Within r²SCAN, Cs2C2 (cesium acetylide) in P-62m is found to have an average Bader charge of Cs of 0.80 e and an average Bader charge of C of -0.80 e. In1 Mg2 Rh3 in P4/mmm was studied in r²SCAN, where its average Bader charge of Mg equals 1.59 e, its average Bader charge of Rh equals -1.27 e and its average Bader charge of In equals 0.64 e.